First-principles data

According to RPBE//rev-vdW-DF2, the reaction Ru(C2H5)Cp(CO)2* → Ru(cyclo[CCHCHCHCH])(C2H5)(CO)2* + H* on Ru(0001) precovered with 10.1 O per nm² (in-plane cell area 1.59 nm²) (remark: it binds differently on the clean surface) has a ΔΔE_TS (covered − clean, each vs. gas phase) of 1.67 eV.
At the RPBE//rev-vdW-DF2 level, decomposition of chemisorbed HI into hydrogen and iodine adatoms on Mo(110) pre-covered with 6.2 iodine atoms per nm² (in-plane cell area 1.12 nm²) (remark: the clean surface's value is doubtful) shows a ΔΔE_TS (covered − clean, each vs. gas phase) of 1.03 eV.